DFT results

With r2SCAN+rVV10, we obtain for the (101) surface of BaCo2As2 (I4/mmm) (11.0 Å film) (remark: doubtful) a vacuum work function of 3.93 eV.